Calculated properties

At the HSE level, the (0001) surface of Fe₂Ga₃ intermetallic in P-3m1 (4.9 Å film) shows a calculated band-gap energy of 0.00 eV.
At the GGA-PBEsol level, the (11-20) surface of rubidium sodium iridium chloride (Rb₂NaIrCl₆) in P-3m1 (14.0 Å film) shows an IP of 5.28 eV.
At the GGA-PBEsol level, Al substituting for Zn (site 6 of 6) in ZnO in P3m1 (1 in 18) shows an energy of substitution of -2.83 eV.
According to PET-OMAD-S (machine-learned potential), Zn_Ta in alpha-tantalum hemicarbide in P-3m1 (1 in 18) has an energy of substitution of 2.78 eV.